First-principles data

silver tantalate (No. 148)
functional: HSE06+BSE
binding energy of the first direct exciton: 0.578 eV
excitation energy of the lowest-lying bright excitonic state: 3.409 eV
RI at 589 nm (incl. excitons): 2.234